B3PW91 gives KNaTeBr6 [P312] (+0.5% uniaxial strain along [11-20]) a calculated minimum direct energy gap of 3.725 eV.
r2SCAN+SOC gives trigonal Rh3Zn2Sb [#164] an enthalpy of formation of -0.47 eV/atom.
PBEsol gives orthorhombic ZnCdSe2 [#26] an enthalpy of formation of -0.61 eV/atom.
MACE-MPA-0+D3(BJ) (machine-learned potential) gives monoclinic In2AlGaP3As [#8] ((010) biaxial strain, ε = +1%) a strain-induced change in total energy of 2.183 meV per atom and an average in-plane stress (σ_xx + σ_yy)/2 (tensile > 0) of 1.466 GPa.
r2SCAN+D4 predicts that Na2MgSiTe4 [I-42m] has an electron band mass of 0.34 mₑ.
PBEsol+D3 gives triclinic MgGaAlS3Te [#1] an average volume per atom of 23.6 Å^3/atom.
r²SCAN predicts that orthorhombic Ba2HfTiRh2P4 [#21] has a lowest ω_opt(Γ) (< 0 if imaginary) of 73.73 1/cm.
r2SCAN+D3(BJ) gives Ba3As2Sb [P-62m] an electron band mass of 0.28 mₑ.
HSE06 gives hexagonal Ti3N [#182] a second-order elastic constant C33 of 358.5 GPa, a second-order elastic constant C44 of 79.35 GPa, a ν_VRH of 0.298, a polycrystalline longitudinal sound velocity of 7.803 km s⁻¹, a transverse elastic wave velocity in the polycrystal of 4.184 km s⁻¹ and a θ_D^el of 583.3 K.
LAK gives BaAg2SnS2Se2 [C2] a hole eff. mass (directional harmonic avg.) of 0.470 mₑ.
PET-OMAD-S (machine-learned potential) predicts that Hf2ZrRh [P4/mmm] has a second-order elastic constant C44 of 64.26 GPa, a ν_VRH of 0.327, a polycrystalline longitudinal sound velocity of 3.895 km s⁻¹, a transverse elastic wave velocity in the polycrystal of 1.976 km s⁻¹ and a θ_D^el of 246.3 K.
PBEsol predicts that orthorhombic Y2RhAgAl4 [#38] has a bulk elastic modulus of 97 GPa.
WC gives orthorhombic BaSrMg2SeS3 [#25] a hole eff. mass (directional harmonic avg.) of 0.567 mₑ.
r²SCAN gives monoclinic Cs2RbIr3S6 [#8] an enthalpy of formation of -0.83 eV/atom.
PBEsol predicts that rhombohedral SrPdCl6 [#148] has a second-order elastic constant C33 of 44.94 GPa, a second-order elastic constant C44 of 13.17 GPa, a ν_VRH of 0.345, a polycrystalline longitudinal sound velocity of 3.349 km s⁻¹, a transverse elastic wave velocity in the polycrystal of 1.628 km s⁻¹ and a θ_D^el of 186.4 K.
PBEsol gives monoclinic Mg2CdO3 [#15] (remark: without LO-TO splitting) a highest phonon wavenumber at q = 0 (without LO–TO splitting) of 545 1/cm.